{"compound": "RbLiTe", "space_group": "P4/nmm", "method": "DFT (PBEsol)", "shear modulus (Hill average) [GPa]": 11.36, "Young's modulus (Hill average) [GPa]": 28.57, "elastic constant C11 [GPa]": 38.70, "elastic constant C12 [GPa]": 8.94, "elastic constant C13 [GPa]": 13.14}
{"compound": "NaLaScNbO₆", "space_group": "R3", "method": "MACE-MPA-0 (machine-learned potential)", "shear modulus (Hill average) [GPa]": 42.41, "Young's modulus (Hill average) [GPa]": 109.3, "elastic constant C11 [GPa]": 184.5, "elastic constant C12 [GPa]": 86.07, "elastic constant C13 [GPa]": 40.03, "elastic constant C33 [GPa]": 114.8}
{"compound": "Cs3H2F", "space_group": "P-3m1", "method": "vdW-DF-cx", "shear modulus (Hill average) [GPa]": 9.29, "Young's modulus (Hill average) [GPa]": 22.77, "elastic constant C11 [GPa]": 25.65, "elastic constant C12 [GPa]": 6.93, "elastic constant C13 [GPa]": 9.04}
{"compound": "BeCN₂", "space_group": "I4̄m2", "method": "DFT (PBEsol)", "shear modulus (Hill average) [GPa]": 35.72, "Young's modulus (Hill average) [GPa]": 97.73, "elastic constant C11 [GPa]": 210.1, "elastic constant C12 [GPa]": 9.01, "elastic constant C13 [GPa]": 85.45}
{"compound": "GaBrI₂", "space_group": "C2/m", "method": "PET-OMAD-S+D3(BJ) (machine-learned potential)", "shear modulus (Hill average) [GPa]": 6.11, "Young's modulus (Hill average) [GPa]": 15.75, "Poisson's ratio (Hill average)": 0.290}
{"compound": "Sn2PbSi5", "space_group": "Cmm2", "method": "GFN1-xTB (tight binding)", "shear modulus (Hill average) [GPa]": 20.99, "Young's modulus (Hill average) [GPa]": 57.18, "Poisson's ratio (Hill average)": 0.362, "longitudinal speed of sound in a polycrystal [km/s]": 4.531, "transverse speed of sound in a polycrystal [km/s]": 2.105, "elastic Debye temperature [K]": 239.4}
{"compound": "ordered Mg₀.₅Zn₀.₅Se₀.₂₅Te₀.₇₅", "space_group": "P4̄m2", "method": "MACE-MPA-0 (machine-learned potential)", "shear modulus (Hill average) [GPa]": 16.67, "Young's modulus (Hill average) [GPa]": 44.18, "elastic constant C11 [GPa]": 69.11, "elastic constant C12 [GPa]": 20.34, "elastic constant C13 [GPa]": 35.67, "elastic constant C33 [GPa]": 58.51}
{"compound": "MgCd₂SSe₂", "space_group": "Cmc2₁", "method": "PET-OMat-S+D3(BJ) (machine-learned potential)", "shear modulus (Hill average) [GPa]": 14.75, "Young's modulus (Hill average) [GPa]": 40.49, "Poisson's ratio (Hill average)": 0.372, "longitudinal speed of sound in a polycrystal [km/s]": 3.969, "transverse speed of sound in a polycrystal [km/s]": 1.791, "elastic Debye temperature [K]": 201.9}
{"compound": "BeCdSSe", "space_group": "R3m", "method": "PET-MAD-S 1.6 (machine-learned potential)", "shear modulus (Hill average) [GPa]": 25.79, "Young's modulus (Hill average) [GPa]": 67.86, "elastic constant C11 [GPa]": 84.70, "elastic constant C12 [GPa]": 39.52, "elastic constant C13 [GPa]": 42.30, "elastic constant C33 [GPa]": 153.5}
{"compound": "Mn2InB2", "space_group": "Cmmm", "method": "PET-OMat-S (machine-learned potential)", "shear modulus (Hill average) [GPa]": 64.03, "Young's modulus (Hill average) [GPa]": 168.6, "highest zone-centre vibration of the computed cell [cm⁻¹]": 882.3, "Poisson's ratio (Hill average)": 0.316, "longitudinal speed of sound in a polycrystal [km/s]": 5.552, "transverse speed of sound in a polycrystal [km/s]": 2.877}
{"compound": "Hg₃Se₂Te", "space_group": "P3m1", "method": "PET-OMAD-S (machine-learned potential)", "shear modulus (Hill average) [GPa]": 12.49, "Young's modulus (Hill average) [GPa]": 34.34, "elastic constant C11 [GPa]": 62.85, "elastic constant C12 [GPa]": 41.03, "elastic constant C13 [GPa]": 31.47, "elastic constant C33 [GPa]": 78.35}
{"compound": "AgAl3", "space_group": "Cmcm", "method": "PET-OMAD-S (machine-learned potential)", "shear modulus (Hill average) [GPa]": 30.71, "Young's modulus (Hill average) [GPa]": 82.62, "Poisson's ratio (Hill average)": 0.345, "longitudinal speed of sound in a polycrystal [km/s]": 5.190, "transverse speed of sound in a polycrystal [km/s]": 2.523, "elastic Debye temperature [K]": 333.2}
{"compound": "Hf₂Ti₂N₃", "space_group": "I4/mmm", "method": "MACE-MPA-0 (machine-learned potential)", "shear modulus (Hill average) [GPa]": 133.6, "Young's modulus (Hill average) [GPa]": 335.2, "elastic constant C11 [GPa]": 475.2, "elastic constant C12 [GPa]": 134.7, "elastic constant C13 [GPa]": 131.7, "elastic constant C33 [GPa]": 330.3}
{"compound": "ordered InP₀.₂₅As₀.₂₅Sb₀.₅", "space_group": "R3m", "method": "GAM", "shear modulus (Hill average) [GPa]": 21.80, "Young's modulus (Hill average) [GPa]": 54.48, "elastic constant C11 [GPa]": 67.02, "elastic constant C12 [GPa]": 22.31, "elastic constant C13 [GPa]": 17.61, "elastic constant C33 [GPa]": 77.17}
{"compound": "Mg₄Mn₃RuAl₄", "space_group": "Immm", "method": "r2SCAN meta-GGA", "remark": "doubtful", "shear modulus (Hill average) [GPa]": 44.01, "Young's modulus (Hill average) [GPa]": 107.1, "highest zone-centre vibration of the computed cell [cm⁻¹]": 376.0, "energy of mixing from MgRuAl and MgMnAl in the Pmmm structure [meV/atom]": -19.23, "Poisson's ratio (Hill average)": 0.217, "longitudinal speed of sound in a polycrystal [km/s]": 6.016}
{"compound": "CuSiAsS", "space_group": "R3m", "method": "PET-OMAD-S (machine-learned potential)", "shear modulus (Hill average) [GPa]": 37.72, "Young's modulus (Hill average) [GPa]": 98.16, "elastic constant C11 [GPa]": 142.5, "elastic constant C12 [GPa]": 61.30, "elastic constant C13 [GPa]": 42.49, "elastic constant C33 [GPa]": 163.0}